Computed values

formula	symmetry	theory	bulk resistivity times mean free path along the axis where the product is largest [×10⁻¹⁶ Ω m²]	charge-current spin polarization P_j [%]
ZrFe6Ga6	Immm	DFT-r2SCAN	24.8	54